Simulation summary

A15 Nb₃Al (space group Pm-3n), at the r2SCAN equilibrium geometry
functional: PBEsol + Boltzmann transport with a constant relaxation time
remark: the same calculation in r2SCAN missed its lab check on Hall coefficients for a constant mean free path; the lattice has imaginary phonons at 295 K in one or more functionals
ordinary R_H (295 K, B → 0): -1.59 ×10⁻¹⁰ m³/C

a-Ga₂O₃, Ga atom (with a share of the trapped electrons; neighbours O at 1.88, 1.94, 2.04 and 2.07 Å; nearest metal Ga at 2.60 Å; 1.63 Å from the defect) at an O vacancy (charge 0; the missing O was bonded to 3 Ga; nearest metals Ga at 1.4 Å, Ga at 1.6 Å, Ga at 2.1 Å, Ga at 3.0 Å and Ga at 3.4 Å)
functional: LAK on r2SCAN geometries
remark: such values missed their lab check; a learned potential made the glass
C_Q (e²qQ/h) of ⁷¹Ga: -22.5 MHz
asymmetry parameter of the nuclear quadrupole interaction: 0.14

gaseous SiH(OMe)3⁺, doublet, cation of: trimethoxysilane
functional: ωB97X-D3(BJ)
maximum bond angle θ(O-Si-O): 116 degrees

Si-O bond breaking by F⁻(aq) in SiO₂ modeled as a Si(OSiH₃)F₂-OSiH₃ cluster, explicit solvation by 3 further H2O, 1 mol dm⁻³ etchant, by an associative mechanism
functional: PBE0-D3(BJ)/SMD//B3LYP-D4
remark: this method missed its lab check
ΔG of the reactant complex vs. separated reactants (25 °C): 26.1 kJ mol⁻¹
Gibbs free energy of the first intermediate (adduct) relative to the separated reactants at 25 °C: -0.2 kJ mol⁻¹
Gibbs free energy change ΔG on going from the separated reactants to the second TS (Si–O bond formation) at 25 °C: 25.8 kJ mol⁻¹
G_rel of intermediate 2 (adduct, 25 °C, reference: reactants at infinite separation): 20.3 kJ mol⁻¹
relative free energy of TS3 (3 H transfers, 25 °C, isolated reactants = 0): 52.9 kJ mol⁻¹
relative Gibbs energy of intermediate 3 (adduct, 25 °C, separated reactants = 0): 41.7 kJ mol⁻¹

OsAl (space group Pm-3m), Osᵢ
functional: PBEsol + defect scattering theory
remark: not checked against measurements; a host atom left its site as it relaxed; spin-orbit coupling would change it
residual resistivity per atomic percent in the dilute limit: 13.0 μΩ cm per at.%

gas-phase dissociation Ti(vinyl)Cl3 → TiCl3 + C2H3
functional: ωB97M-V//ωB97X-D3(BJ)
remark: not checked against measurements
dissociation energy at 0 K: 2.40 eV

Si–H bond oxidation in SiH₃-H by aqueous H₂O₂, 3 additional explicit water molecules, 1 M etchant, single-step oxidation
functional: DLPNO-CCSD(T)/CBS//B3LYP-D4 plus ωB97M-V/SMD solvation
remark: this method missed its lab check; the change with temperature is unreliable
log10(k_Eyring/s⁻¹) per bond at 80 °C with 1 mol/L etchant: -9.7

SiH₂I₂(ads) → SiH₂I(ads) + I(ads) on C54-TiSi₂(131) (Si/Ti termination, a < b < c)
functional: harmonic transition-state theory on rev-vdW-DF2
remark: this method missed its lab check on barriers; an adsorbate has partly split; it probably has a faster way to split
log10(k_f/s⁻¹) at 200 °C: 11.6
log10(k_f/s⁻¹) at 300 °C: 11.7
log10(k_f/s⁻¹) at 400 °C: 11.8

reaction Rh(Cp)* → Rh* + (Cp)* on Rh(111) precovered with 7.9 CO per nm², surface cell area 1.01 nm²
functional: optB88-vdW//rev-vdW-DF2
remark: the same calculation in rev-vdW-DF2 missed its lab check on clean surfaces' barriers; a lower path may have been missed; DFT didn't follow the whole path
activation barrier relative to the adsorbed reactant: 1.88 eV
reverse reaction barrier with respect to separately adsorbed products: 1.13 eV

bare Mo(110) surface, inhibitor layer of butylamine (bound by BuNH2 → C4H10N* + ½ H2), 1.54 nm² supercell
functional: optB88-vdW//r2SCAN+rVV10
remark: r2SCAN+rVV10 missed its lab check on layers' densities and losses
reaction energy per additional molecule on increasing the coverage from 0 to 0.7 nm⁻²: -1.71 eV
reaction energy per additional molecule on increasing the coverage from 0.7 to 1.3 nm⁻²: -1.66 eV
reaction energy per additional molecule on increasing the coverage from 1.3 to 2 nm⁻²: -1.66 eV
reaction energy per additional molecule on increasing the coverage from 2 to 2.6 nm⁻²: -1.69 eV
reaction energy per additional molecule on increasing the coverage from 2.6 to 3.3 nm⁻²: -1.65 eV
reaction energy per additional molecule on increasing the coverage from 3.3 to 3.9 nm⁻²: -1.95 eV

In-Ga-Zn oxide (amorphous, 4:2:3 metal atomic ratio), O atom (bonded to 1 Ga and 2 Zn; 2.71 Å from the defect) at an O vacancy holding one H (charge -1; as H on metal; the missing O was bonded to 2 In and 1 Zn; nearest metals In at 1.7 Å, In at 2.1 Å, Zn at 2.1 Å, In at 3.4 Å and In at 3.5 Å)
functional: r²SCAN
remark: such values missed their lab check; a learned potential made the glass; metals trap two of the electrons, and in HSE06 such forms are almost never as stable as charge +1
¹⁷O quadrupolar coupling constant C_Q: 4.44 MHz
asymmetry parameter of the nuclear quadrupole interaction: 0.39

amorphous Ga-Zn oxide (Ga:Zn = 5:1), O atom (bonded to 2 Ga and 1 Zn; 2.60 Å from the defect) at an O vacancy holding one H (charge -1; as H on metal; the missing O was bonded to 3 Ga; nearest metals Ga at 1.5 Å, Ga at 1.7 Å, Ga at 2.1 Å, Ga at 3.2 Å and Ga at 3.4 Å)
functional: HSE06 on r2SCAN geometries
remark: such values missed their lab check; a learned potential made the glass; metals trap two of the electrons, and in HSE06 such forms are almost never as stable as charge +1
¹⁷O quadrupolar coupling constant C_Q: 5.50 MHz

H-loss step CH₃CC* → CH₂CC* + H* on the ScSi(010) slab (Sc/Si-terminated, bulk cell edges c < a < b)
functional: harmonic transition-state theory on optB88-vdW//rev-vdW-DF2
remark: the same calculation in rev-vdW-DF2 missed its lab check on barriers
log10(k_f/s⁻¹) at 200 °C: 4.7
log10(k_f/s⁻¹) at 300 °C: 6.0
log10(k_f/s⁻¹) at 400 °C: 6.9
log10 of the reverse rate coefficient in s⁻¹ per surface site at 300 °C, for unit coverages of the reacting species: 4.0

β-phase Si₃N₄ (0001) surface functionalized with NH₂ at 6.0 groups/nm² and NH at 6.0 groups/nm², etch step (*N)2(*NH)SiCl + HF(g) → (*N)2SiClF···*NH2 (HF adding across the Si-N back bond (to *NH)), 1.50 nm² surface cell
functional: HSE06-D3(BJ)//r2SCAN+rVV10
remark: r2SCAN+rVV10 missed its lab check on barriers
ΔE‡ relative to the adsorbed reactants: 1.65 eV
transition-state energy minus the sum of the isolated reactant energies: 0.96 eV
backward barrier: 0.61 eV

adsorbed BCl₃ on bare Ni(111), coverage 1.20 per nm², reacted: split into BCl2 (on Ni) and Cl (on Ni), 1 B-Cl bond opened
functional: rev-vdW-DF2
remark: the same calculation in r2SCAN+rVV10 missed its lab check; other products may be lower
reactive adsorption energy from the gas (negative if exothermic): -1.85 eV

transition state of the gas-phase ligand exchange MoO2Cl2 + SiH3N(CH3)2 → MoO2(N(CH3)2)Cl + SiH3Cl, singlet-state reaction
functional: ωB97X-D3(BJ)
length of the breaking Mo–Cl bond: 2.74 angstrom
bond order (Mayer) of the Mo–Cl bond undergoing cleavage: 0.39
length of the breaking Si–N bond: 2.24 angstrom
bond order (Mayer) of the Si–N bond undergoing cleavage: 0.35
forming Mo–N bond length: 2.03 angstrom
BO_Mayer(Mo–N) of the forming bond: 0.73